Simulation summary

the Sr-Tl compound SrTl$_3$ in Pm-3m was studied in HSE06, where its computed band gap equals 0.00 eV.

Within HSE06, the Hf-Ta-Rh compound Hf$_3$TaRh$_2$ in P4/mmm is found to have a computed band gap of 0.00 eV.

Within HSE06, AlIn$_4$AsSb$_4$ in I-4m2 is found to have a computed band gap of 0.53 eV.

The (10-10) surface plane of Sc-Ru-Al compound Sc$_2$RuAl$_3$ in P6$_3$/mmc (4.6 Å thin film) was studied in r2SCAN, where its computed band gap equals 0.00 eV.

Within SCAN+rVV10, MgAs$_3$P in Pc is found to have a computed band gap of 0.34 eV.

A (100)-cut slab of dititanium carbide (Ti$_2$C) (about 10 Å thick, with tantalum in place of the outermost titanium) was studied in HISS, where its computed band gap equals 0.00 eV.

Within HISS, the (1 0 0) surface plane of francium sodium hydride FrNaH$_2$ in P4/nmm (13.5 Å thin film) is found to have a computed band gap of 3.69 eV.

A nanosheet of SbSeCl in C2/m (thickness of 2 layers) was studied in rVV10, where its computed band gap equals 0.96 eV.

Within r2SCAN, the Mn-Ru-In-Sn compound MnRu$_3$In$_4$Sn$_4$ in P4 is found to have a computed band gap of 0.00 eV.

ordered CdSe$_{0.5}$Te$_{0.5}$ (0 1 0) in Pmc2$_1$ (7.7 Å thin film) was studied in HSE12s+SOC, where its computed band gap equals 1.72 eV.

A (10-10)-cut slab of manganese aluminum oxide Mn$_2$AlO$_6$ (thickness t ≈ 8 Å (ordered-cell indices)) was studied in HSE06 (remark: doubtful), where its computed band gap equals 0.68 eV.

The (1 0 0) surface plane of magnesium cadmium oxide MgCd$_2$O$_3$ in Cmc2$_1$ (10.5 Å thin film) was studied in HSE06, where its computed band gap equals 2.49 eV.

Within HSE06, a (001)-cut slab of germanium(IV) oxide (GeO$_2$) (about 10 Å thick, with sulfur in place of the outermost oxygen) is found to have a computed band gap of 0.84 eV.

Within HSE06, TlO$_4$Br in Pnma is found to have a computed band gap of 4.51 eV.

A (010)-cut slab of calcium lead telluride CaPb$_2$Te$_3$ (about 10 Å thick, with zinc in place of the outermost calcium) was studied in HISS, where its computed band gap equals 0.61 eV.

A (100) film of HfZrTa2Si2 (about 8 Å thick, with Ti for the outermost Ta) was studied in HISS, where its computed band gap equals 0.00 eV.

Within HSE12s, the (1 1 0) surface plane of Mg-Ag-Cu compound MgAg$_2$Cu in Fm-3m (6.7 Å thin film) is found to have a computed band gap of 0.00 eV.

A (100)-cut slab of Fe-Pt-Ni compound Fe$_2$Pt$_2$Ni$_5$ (thickness t ≈ 12 Å (ordered-cell indices), Co substitution at the outermost Ni sites) was studied in HISS, where its computed band gap equals 0.00 eV.

Within HSE06, CrInCs$_2$I$_2$Cl$_4$ in I4/mmm is found to have a computed band gap of 1.49 eV.

The (0 0 1) surface plane of chromium silver sulfide Cr$_2$AgS$_4$ in C2/m (5.3 Å thin film) was studied in PBEsol, where its computed band gap equals 0.00 eV.

ZrHfY$_4$As$_5$P in Cm was studied in PBEsol, where its computed band gap equals 0.00 eV.

The (1 0 0) surface plane of zirconium disulphide (ZrS$_2$) in P2$_1$/m (4.8 Å thin film) was studied in HISS, where its computed band gap equals 2.16 eV. Experimentally, bulk ZrS2 (C6, P-3m1) has a band gap of 1.68 eV (indirect).

the barium strontium lead oxide Ba$_2$SrPbO$_5$ in P-42m was studied in PBEsol, where its computed band gap equals 0.56 eV.

VTi$_3$C$_2$N$_2$ in Cm was studied in HSE06, where its computed band gap equals 0.00 eV.